First-principles data

We ran r²SCAN's bands fitted to HSE06's (with spin-orbit coupling) on GaInAs$_{2}$ (space group I$\bar{4}$2d) (temperature: 300, bands: hse06, doping: 19) and found that its signed HSE06+SOC energy gap of the underlying bands (negative = overlap) is 0.72 eV.

We ran r²SCAN's bands fitted to HSE06's (with spin-orbit coupling) on Al$_{4}$HfC$_{4}$ (space group P$\bar{3}$m1) (temperature: 300, bands: hse06, doping: 20) and found that its signed HSE06+SOC energy gap of the underlying bands (negative = overlap) is 0.45 eV.